Computed values

C4Ge2PbSi5 (Pmm2, #25) by DFT (PBE) -> computed bandgap 0.00 eV
Ga2AsSb (Pmm2), +2.4% biaxial strain in the (100) plane by hybrid DFT (HSE06) -> computed bandgap 0.00 eV [measured: unstrained GaAs0.5Sb0.5 (alloy, F-43m): band gap = 0.81 eV]
Pb6S7Sn (R-3, #148), uniaxially strained by -3% along [11-20], zero transverse strain by hybrid DFT (HSE06) -> computed bandgap 0.20 eV
AsBr8Ta (P2/m, #10) by HSE06@PBE -> computed bandgap 1.24 eV
cubic perovskite lead titanate by DFT (PBE) -> computed bandgap 1.68 eV
AlGaIn2O6 (R3, #146), biaxial ε∥ = -3%, (0001) plane by DFT (LDA) -> computed bandgap 2.29 eV
AgLaSTe (P2_1/c, #14), +1.6% biaxial strain in (010), no Poisson relaxation by DFT (PBE) -> computed bandgap 0.73 eV
hcp aluminum, biaxial ε∥ = -0.8%, (0001) plane by DFT (PBE) -> computed bandgap 0.00 eV [measured: unstrained Al (phase not stated): band gap = 0 eV (a metal, no gap)]
Sn2Ge2SeTe3 (Pm), -1.5% uniaxial strain along [100] by GW (G0W0 from PBE) -> computed bandgap 0.24 eV
orthorhombic barium orthosilicate by vdW-DF-cx -> computed bandgap 4.95 eV
PbZn2PSb (P4mm), at 3 GPa by PW91 -> computed bandgap 0.00 eV
Al10MoW (P312, #149), uniaxial strain ∥ [1-100]: +0.75% by optB88-vdW -> computed bandgap 0.00 eV